Computed values

With rev-vdW-DF2, we obtain for the band of the up-and-down vibration of H bonded to three Mo (mixed with the in-plane vibration of H bonded to three Mo; 2 modes per cell) at the reacting site after the step H2 → H* + H* (H2 dissociates at a bond to H) on bare Mo(110) (1.1 nm² cell) (remark: such values missed their lab check in r2SCAN+rVV10; the product may have lower forms) a harmonic band position averaged over modes with intensities as weights of 1160 1/cm.
Calculations on gaseous Ge(CH2tBu)Cl3⁻ (doublet, anion of: trichloro(neopentyl)germane) with ωB97X-D3(BJ) yield a largest ∠Cl–Ge–Cl of 154 deg.
Calculations on polar orthorhombic (Pca21) HfO<sub>2</sub> with Sr on 3.12% of the cation sites and compensating vacancies on 1.56% of the O sites (0% biaxially strained (111) film, disorder represented by a single Hf<sub>31</sub>SrO<sub>63</sub> SQS, concerted polarization flip via Pbcm as the oxygens pass between cations from one side of their plane to the other) with HSE06 on r2SCAN+rVV10 geometries (remark: not checked against measurements) yield a ferroelectric switching barrier of 187.5 meV per formula unit.
Calculations on H interstitial in amorphous In-Ga-Zn-O (In:Ga:Zn = 4:1:1) (structure 3, 174 atoms per cell) with HISS + transition-state theory with r2SCAN prefactors (remark: a learned potential made the glass; the activation energy is too high, to judge by measurements) yield a log10 of the defect diffusivity in cm²/s, charge +1, 100 °C of -20.0, a log10 of the defect diffusivity in cm²/s, charge +1, 200 °C of -16.3, a log10 of the defect diffusivity in cm²/s, charge +1, 300 °C of -13.8 and a log10 of the defect diffusivity in cm²/s, charge +1, 400 °C of -11.9.
Calculations on an O atom (neighbours Zn at 1.92 Å (which has 3 O), Zn at 1.94 Å (4 O), Zn at 1.97 Å (4 O), Zn at 2.04 Å (5 O); 2.49 Å from the defect) at interstitial H (charge 0; as H on metal; nearest metals Zn at 1.8 Å, Zn at 1.8 Å, Zn at 2.6 Å, Zn at 2.7 Å and Zn at 3.1 Å) in amorphous Ga-Zn-O with Ga:Zn = 1:5 with r2SCAN (remark: a learned potential made the glass; the structure isn't a minimum in HSE06; this form is never the stable one in HSE06) yield a spin-up minus spin-down s-electron count in the atomic PAW sphere of 0.002 electrons and a p-projected spin density integrated over the atomic PAW sphere of 0.132 electrons.
Calculations on polar orthorhombic (space group No. 29) HfO<sub>2</sub> co-substituted with Gd (12.5% of cation sites) and Si (6.25% of cation sites) plus compensating O-site vacancies (3.12% of O sites) (relaxed lattice parameters and positions (zero stress), one Hf<sub>26</sub>Gd<sub>4</sub>Si<sub>2</sub>O<sub>62</sub> SQS, no configurational averaging) with r2SCAN+rVV10 (remark: not checked against measurements; the polar phase is strongly distorted) yield a lattice constant a of 5.283 angstrom, a cell length b of 5.070 angstrom and a c-axis length of 5.108 angstrom.
Calculations on the band of the symmetric Si-H stretch of SiH3 bonded to Ge (mixed with the antisymmetric Si-H stretch of SiH3 bonded to Si; 2 modes per cell) at the reacting site after the step Si2H6(g) → SiH3* + SiH3* (at neighbouring atoms of two dimers in one row (bare Si and bare Ge)) on otherwise H-covered Si(001)-2×1 (2.4 nm² cell) with r2SCAN+rVV10 (remark: not checked against measurements; this method's intensities are noisy on Si and Ge, and weak ones by twofold or more; the product may have lower forms) yield an integrated IR absorption intensity per cell, polarised along the surface normal of 27 km/mol.
Calculations on interstitial Si inside the layer in free-standing monolayer 2H-MoSe2 with dielectric-dependent range-separated hybrid r2SCAN (remark: a charge is only barely stable) yield a stable charge state at midgap Fermi level of 0.00 e, a most positive stable charge state of 1 e and a most negative stable charge state of -1 e.
Calculations on S substituting for Si at the coincidence interface of Si-terminated CoSi2(111) with N-terminated wurtzite AlN(000-1) (1 solute per 1.10 nm², 9:13 surface unit cell match, twist angle 13.9°, AlN strain 0.7% and 0.7%) with RPBE (remark: not checked against measurements; an idealized interface, with no sites tried inside the AlN) yield an E<sub>seg</sub> at the most stable segregation site, relative to a substitutional site in bulk CoSi<sub>2</sub> (negative if bound) of -0.75 eV.
Calculations on gaseous GeHI3 (name: triiodogermane) with r2SCAN-D4//ωB97X-D3(BJ) (remark: not checked against measurements; probably a little low, as the bonds to iodine come out too short) yield an electron affinity (vertical) of 1.23 eV and a VDE of the anion of 2.90 eV.
With r2SCAN+rVV10//rev-vdW-DF2, we obtain for SiI2OC(CH3)(CHC(CH3)(O)) adsorbed on Si-terminated MnP-type RhSi(011) (axes b < a < c) (remark: the same calculation in rev-vdW-DF2 missed its lab check) a formation energy relative to CH<sub>4</sub>(g), H<sub>2</sub>O(g), SiH<sub>4</sub>(g), HI(g) and H<sub>2</sub>(g) of 0.39 eV.
With ωB97X-D3(BJ), we obtain for the exit-channel complex of the gas-phase CrO<sub>2</sub>Cl<sub>2</sub> + AlH<sub>3</sub> → CrH(O)<sub>2</sub>Cl + AlH<sub>2</sub>Cl ligand exchange (calculated as a singlet) a scissile Cr–Cl bond distance of 4.05 angstrom, a Mayer bond order of the Cr–Cl bond broken in the reaction of 0.00, a scissile Al–H bond distance of 3.12 angstrom, a Mayer bond order of the Al–H bond broken in the reaction of 0.00, a Cr–H separation for the bond created by the reaction of 1.54 angstrom and a Mayer bond order of the Cr–H bond formed in the reaction of 0.72.
With r2SCAN+rVV10, we obtain for a free-standing (100) slab of monoclinic (P21/c) Hf<sub>0.5</sub>Zr<sub>0.5</sub>O<sub>2</sub> with 6 cation layers (27 Å² in-plane cell with alternate Hf and Zr layers, 2 O replaced by 2 × 2 F at each of the two surfaces) (remark: not checked against measurements; the k-mesh can miss a band edge) an electron affinity E<sub>vac</sub> − E<sub>C</sub> (bulk E<sub>C</sub>, avg. of both faces) of 3.37 eV.
With B2GP-PLYP-D3(BJ)//ωB97X-D3(BJ), we obtain for the gas-phase dissociation TiF2Cl → TiFCl + F (remark: not checked against measurements) a BDE at 0 K of 6.22 eV.
With HSE06, we obtain for the polar o-phase of Hf<sub>0.5</sub>Zr<sub>0.5</sub>O<sub>2</sub> (space group Pca2_1) doped with V at 12.5% of cation sites and charge-balanced by vacancies on 3.12% of cation sites (zero external stress, one Zr<sub>14</sub>Hf<sub>13</sub>V<sub>4</sub>O<sub>64</sub> SQS supercell, one domain, index 1 for the long axis and 3 for the polar axis, pointing along P relative to fluorite) (remark: not checked against measurements; the polar phase is strongly distorted; uncertain, as one strain is very soft) a piezoelectric coefficient d<sub>33</sub> of -5.4 pm/V, a piezoelectric coefficient d<sub>31</sub> of -13.8 pm/V, a piezoelectric coefficient d<sub>32</sub> of 1.3 pm/V, a piezoelectric coefficient d<sub>15</sub> of -16.8 pm/V and a piezoelectric coefficient d<sub>24</sub> of 7.1 pm/V.
Calculations on the P21/c monoclinic phase of Hf<sub>0.5</sub>Zr<sub>0.5</sub>O<sub>2</sub> with Al dopants at 6.25% of cation sites and charge-neutralizing O vacancies at 1.56% of sites (epitaxially strained to the (001) plane of the polar phase at +3% biaxial strain, in its own lowest-energy orientation, single Hf<sub>15</sub>Zr<sub>15</sub>Al<sub>2</sub>O<sub>63</sub> SQS) with HSE06 on r2SCAN+rVV10 geometries (remark: not checked against measurements) yield a calculated energy gap (counting any defect levels) of 5.40 eV.
With scalar-relativistic MP2, we obtain for a neutral P atom interacting with a neutral Cd atom in vacuum (lowest electronic state found, classical scattering, repulsive part of the potential, vs. center-of-mass energy) (remark: not checked against measurements; less sure, as one determinant describes the pair poorly) a MTCS at 1000 eV of 1.23 Å² and a MTCS at 3000 eV of 0.592 Å².
Calculations on an O vacancy with added Cl near the interface of amorphous Al2O3 on amorphous InGa3Zn2O8 (0.3 Å into the amorphous InGa3Zn2O8 from interface 1) with HISS (remark: one site in one model; includes a wider rearrangement of the stack; a lower structure may be missing; not checked against measurements) yield a binding energy of Cl relative to a free Cl atom (positive if bound), Fermi level at the VBM of amorphous InGa<sub>3</sub>Zn<sub>2</sub>O<sub>8</sub> of -1.11 eV and a binding energy with respect to atomic Cl (positive = exothermic binding) at E<sub>F</sub> = E<sub>V</sub> + E<sub>g</sub>/2 of amorphous InGa<sub>3</sub>Zn<sub>2</sub>O<sub>8</sub> of 0.79 eV.
With one-shot HSE06 on r2SCAN+rVV10 orbitals and geometries, we obtain for a freestanding ZrO<sub>2</sub> membrane with (110) faces and 8 cation layers, derived from the polar oIII polymorph (Pca2_1) (polar c axis, coverage of 3 HF per 37 Å² on each face) (remark: not checked against measurements; sensitive to the arrangement of H; the k-mesh can miss a band edge) an electron affinity E<sub>vac</sub> − E<sub>C</sub> (bulk E<sub>C</sub>, avg. of both faces) of 3.00 eV.
With ωB97X-D3(BJ), we obtain for gaseous HfClBr⁺ (doublet, cation of: bromochlorohafnium) a distance between Hf and Cl of 2.238 angstrom, a distance between Hf and Br of 2.377 angstrom and a θ(Br–Hf–Cl) of 111 deg.
With HSE06, we obtain for wurtzite Al<sub>0.67</sub>Sc<sub>0.33</sub>N with C and O substituting for 4.17% and 4.17% of the anions, respectively (relaxed lattice parameters and positions (zero stress), one Al<sub>32</sub>Sc<sub>16</sub>C<sub>2</sub>N<sub>44</sub>O<sub>2</sub> SQS, no configurational averaging) a static dielectric constant perpendicular to c at fixed strain of 9.37 and a static dielectric tensor component ε<sub>33</sub> at fixed strain of 13.94.
Calculations on the reaction HfI4 → HfI3* + I* on amorphous Al<sub>2</sub>O<sub>3</sub> with 7.2 OH/nm² (1.11 nm² supercell, gas pressure 10 Pa) with transition-state theory on ωB97M-V//r2SCAN+rVV10 (remark: r2SCAN+rVV10 missed its lab check on sticking probabilities; includes a surface proton's move; one patch of a glass that a learned potential made; other bonds change too; the product can fall back, so it assumes a further step that takes 1 s; the slab has a lower form) yield a log10 of the site-normalised net rate (s⁻¹) at 150 °C, parallel reactions not considered of -2.1, a log10 of the site-normalised net rate (s⁻¹) at 250 °C, parallel reactions not considered of -1.7, a log10 of the site-normalised net rate (s⁻¹) at 350 °C, parallel reactions not considered of -1.4 and a log10 of the site-normalised net rate (s⁻¹) at 450 °C, parallel reactions not considered of -1.3.
With HSE06, we obtain for near-interface V_O, SiO<sub>2</sub> on the polar faces of GaN (GaN(000-1)/a-SiO<sub>2</sub>, N face, interface 2, 2.7 Å into a-SiO<sub>2</sub>, site coordinated by 2 Si) (remark: one site in one model; shallow levels aren't counted) a sole stable charge state within the GaN band gap of 2 e.
Calculations on gaseous Co(C8H5F3NO)3 (C8H5F3NO has SMILES [O-]C(=Cc1ccccn1)C(F)(F)F) (from the crystal with space group P21/c, 4 formula units per primitive cell) with r2SCAN on an unrelaxed geometry taken from a crystal yield an energy of the S = 1 state relative to the S = 0 state of 109 kJ/mol and an energy of the S = 2 state relative to the S = 0 state of 167 kJ/mol.